{"formula": "MgZnO2", "sg": "Pmc21", "case": "H interstitial defect, alloy with an ordered atomic arrangement", "xc": "r²SCAN with HSE06 band edges", "remark": "a lower state may be missing; the host's gap may be too narrow", "trap level Et − Ev (1-/1+) [eV]": 3.69, "trap depth Ec − Et (1-/1+) [eV]": 0.17}
{"formula": "zincblende InP", "sg": "F-43m", "case": "Pd-for-In substitution, total spin moment of 3 μB in the 0 charge state and 2 μB in the -1 charge state", "xc": "r²SCAN", "remark": "the spin is unsure; this method missed its lab check", "trap level Et − Ev (1-/0) [eV]": 0.54, "trap depth Ec − Et (1-/0) [eV]": 0.49}
{"formula": "Si2CN4", "sg": "Aea2", "case": "Y-for-C substitution", "xc": "G0W0@r²SCAN + r²SCAN relaxation energies", "remark": "less sure for a partly filled d or f shell; the host's gap may be too narrow; not converged with the cell's size; not checked against measurements", "trap level Et − Ev (1-/0) [eV]": 3.19}
{"formula": "Mg3CdTe4", "sg": "P-43m", "case": "In-for-Cd substitution, alloy with an ordered atomic arrangement", "xc": "HSE", "remark": "spin-orbit coupling matters here, and is left out; a charge may not be stable; the host's gap may be too narrow; this method missed its lab check", "trap level Et − Ev (0/1+) [eV]": 2.20, "trap depth Ec − Et (0/1+) [eV]": 0.56, "trap level Et − Ev (1-/0) [eV]": 2.27, "trap depth Ec − Et (1-/0) [eV]": 0.48}
{"formula": "wurtzite ZnO", "sg": "P63mc", "case": "Cr on Zn's site, net spin 2 μB at charge +2 and 3 μB at charge +1", "xc": "DD-r²SCAN", "trap level Et − Ev (1+/2+) [eV]": 1.65, "trap depth Ec − Et (1+/2+) [eV]": 1.70}
{"formula": "alpha-Ge", "case": "substitutional I", "xc": "G0W0@r²SCAN + r²SCAN relaxation energies", "remark": "an unsure finite-size correction; spin-orbit coupling matters here, and is left out; a charge may not be stable; not converged with the cell's size; not checked against measurements", "trap level Et − Ev (1-/0) [eV]": 0.80}
{"formula": "anatase (TiO2)", "case": "Co-for-Ti substitution, N↑ − N↓ equivalent to 3 μB at q = +2 and 2 μB at q = +1, higher-lying local minimum at q = +2", "xc": "HISS", "remark": "the same atoms are lower as another defect; the host itself traps this carrier about as well; this method missed its lab check", "trap level Et − Ev (1+/2+) [eV]": 1.09, "trap depth Ec − Et (1+/2+) [eV]": 3.38}
{"formula": "HfZrO4", "sg": "Pc", "case": "pair made of a La-for-Zr substitution and a W-for-Hf substitution, atomically ordered alloy, global-minimum geometry for each charge state q", "xc": "r²SCAN", "remark": "not checked against measurements", "trap level Et − Ev (1-/0) [eV]": 3.07, "dε(0/-1)/dP, referenced to the VBM [meV/GPa]": 13, "d(EC − ET)/dp, 0/-1 level [meV/GPa]": 0}